First-principles data

CdHg2SeTe2 (P3m1), neutral Cd vacancy, 24-atom cell, from the pure elements by revPBE+D3(BJ) (remark: doubtful: it includes the strain energy of another functional's geometry) → formation enthalpy 2.31 eV
silver copper sulfide (No. 62), (010)-oriented surface, thickness t = 5.9 Å by DFT-r2SCAN → electron affinity 3.65 eV
Sr3Zn4Sb4 (No. 71) by DFT-PBEsol → density of states within about 0.4 eV of the Fermi energy 0.358 states/eV per atom
tetragonal diiron arsenide (No. 129), neutral v_As defect, As-rich case, periodic cell with 24 atoms by DFT-PBE → formation enthalpy 2.05 eV
nickel metavanadate (No. 12), isolated sheet, layer count 1 by rev-vdW-DF2 → ionisation energy 6.54 eV
2H-WSSe, isolated sheet, 3-layer stack by r2SCAN+rVV10 → hole eff. mass (directional harmonic avg.) 0.959 mₑ
MgCdZn2O4 (No. 38), (010)-oriented surface, thickness t = 3.9 Å by DFT-PBEsol → nearest-neighbor distance averaged over all atoms 1.941 Å, film thickness (nucleus to nucleus) 2.806 Å, separation of the closest pair of atoms 1.916 Å
Ca4SbAsSe (No. 156) by SevenNet-0 (machine-learned potential) → V/N 33.2 Å^3/atom
Ta2Sn4S10TeSe, isolated sheet by DFT-r2SCAN → formation enthalpy -0.65 eV/atom
TiHfCN (R3m), neutral C vacancy, 28-atom cell by rev-vdW-DF2 → density of states within about 0.4 eV of the Fermi energy 0.315 states/eV per atom
In4Al4P4SbAs3 (No. 160) by DFT-PBE → theoretical electronic band gap 0.67 eV
SnGeF4 (C2221) by PET-MAD-S 1.6 (machine-learned potential) → formation enthalpy -2.30 eV/atom